{"formula": "Ti6C3N2", "sg": "C2/m", "case": "biaxially strained by -3% in the (010) plane", "xc": "optPBE-vdW", "atomic volume [Å³ per atom]": 10.5}
{"formula": "BaHgPb", "sg": "P63/mmc", "xc": "r2SCAN", "formation energy from the elements [eV/atom]": -0.64}